unsupported 3-cation-layer (111) slab cleaved from ferroelectric o-HfO2 (Pca21), polar axis c, 1×2 cell, with 1 × (O²⁻ added on the positive face and O²⁻ taken off on the negative face) per 90 Å² cell
functional: one-shot HSE06 on r2SCAN+rVV10 orbitals and geometries
remark: not checked against measurements
specific surface energy (mean of both faces): 1.31 J/m2
relative energy with the bulk monoclinic (P21/c) phase set to zero: 683.8 meV per cation
total energy of the corresponding bulk phase relative to the bulk m-phase (P21/c): 71.9 meV per cation
ΔE per added surface charge pair vs. the bare slab (ΔE < 0 is favorable): 0.223 eV
ionisation energy minus that of the adsorbate-free film (taken from the bulk valence band edge, mean of both sides): -0.03 eV

a free-standing (111) film of 5 cation layers cut from monoclinic (P21/c) Hf0.5Zr0.5O2, Hf and Zr in alternate planes, with 6 H2O taken up on each face per 49 Å² cell
functional: one-shot HSE06 on r2SCAN+rVV10 orbitals and geometries
remark: the same calculation in r2SCAN+rVV10 missed its lab check
specific surface energy (mean of both faces, relative to the crystal and free H2O at 0 K): -0.44 J/m2
ΔE per adsorbed H2O with respect to the clean film (negative when adsorption is favored): -0.882 eV

a free-standing (100) film of 2 cation layers cut from cubic (Fm-3m) ZrO2, bare, held to its symmetry
functional: LDA on r2SCAN+rVV10 geometries
remark: not checked against measurements; keeps its phase only while its symmetry is held
specific surface energy (mean of both faces): 3.08 J/m2
relative energy with the bulk monoclinic (P21/c) phase set to zero: 2576.6 meV per cation
absolute difference in E_vac between the top and bottom surfaces: 0.00 eV

RhSi (rhodium silicide) [Pnma], (011) face, outer planes as cut: Si2/Rh2/Rh2/Si2 at depths of 0.0/0.7/1.0/1.7 Å, axes: 5.6 × 3.1 × 6.4 Å
functional: rev-vdW-DF2
remark: not checked against measurements
specific surface energy: 1.71 J/m2